DFT results

| Compound | Space group | Method | K_0 [GPa] |
|---|---|---|---|
| Be₅Te₃Se₂ | C2, no. 5 | r2SCAN+rVV10 | 68 |